Calculated properties

r2SCAN run on Hf3Zr2Ni2 (Cmmm) finished: net magnetic moment = 0.00 μB/atom
r²SCAN+rVV10 run on C3H6ON2 (I41/a) finished: net magnetic moment = 0.00 μB/atom
r2SCAN run on BaSrYWO6 (P-1) finished: net magnetic moment = 0.10 μB/atom
r2SCAN run on Fe5Co6Si (Immm) finished: net magnetic moment = 2.11 μB/atom